Calculated properties

Calculations on H diffusion along the Σ11 (113)[1-10] symmetric tilt grain boundary in bcc Mo with PBEsol (remark: the same calculation in r2SCAN missed its lab check) yield an interstitial H migration energy along [1-10] of 0.40 eV and an interstitial H migration energy along [33-2] of 1.26 eV.